DFT results

La4Y4Bi3Sb in I4mm, no. 107 by hybrid DFT (HSE06) → formation energy -0.93 eV/atom
F in Fmmm, no. 69 by PBEsol+D3 (remark: without LO-TO splitting) → highest zone-center phonon 1009 cm-1
Mo2Ru2CoIrSi6 in Fmm2, +3.6% shear strain between [010] and [001] by DFT (r2SCAN) → lowest optical phonon at the zone centre (negative if imaginary) 120.4 cm⁻¹
BeAg2TiS4 in I-42m, -2% uniaxial strain along [100] by TPSSh → computed smallest direct gap 1.935 eV, energy relative to the unstrained cell 0.915 meV/atom, uniaxial stress, positive in tension -0.665 GPa
NaRhS2 in P-3m1, no. 164 by DFT (r2SCAN) (remark: without LO-TO splitting) → highest zone-center phonon 327 cm-1
La2InFeO6 in R-3, on the lattice of La2GaFeO6 by DFT (r2SCAN) → mean distance to the nearest neighbour 2.036 Å, mean distance from the In site to its 6 nearest neighbours 2.075 Å
MgGe4Se5 in C2/m, no. 12 by SevenNet-l3i5 (machine-learned potential) → volume 22.8 Å³/atom
Pb5Ge3Si2 in R3m by hybrid DFT (HSE06) → computed band gap 0.00 eV
Ti3Mg2 in R-3m, no. 166 by hybrid DFT (HSE06) → computed band gap 0.00 eV
Ca2MnO3 in P-3m1, no. 164 by hybrid DFT (HSE06) → lowest optical phonon at the zone centre (negative if imaginary) 110.1 cm⁻¹
YNi4Ga in Cmmm, on the lattice of YNi4Si by hybrid DFT (HSE06) → density of states within about 0.2 eV of the Fermi level 0.308 states/eV per atom
TiAl6 in C2/m, no. 12 by DFT (r2SCAN) → density of states within about 0.2 eV of the Fermi level 0.617 states/eV per atom
BaSrCdB2O6 in Cm by HISS → transverse speed of sound in a polycrystal 2.787 km/s, elastic Debye temperature 395.6 K
Al2TaC3 in P-3m1, no. 164, -1% biaxial strain in the (10-10) plane by hybrid DFT (HSE06) → density of states within about 0.2 eV of the Fermi level 0.206 states/eV per atom, energy relative to the unstrained cell 2.752 meV/atom, mean in-plane stress, positive in tension -4.654 GPa
NaN3 in R-3m, no. 166 by HSEsol → volume 14.4 Å³/atom
Na2Bi2O2SSe in P4mm, no. 99, +1.5% uniaxial strain along [001] by PET-OMAD-S+D3(BJ) (machine-learned potential) → energy relative to the unstrained cell 0.935 meV/atom, uniaxial stress, positive in tension 1.118 GPa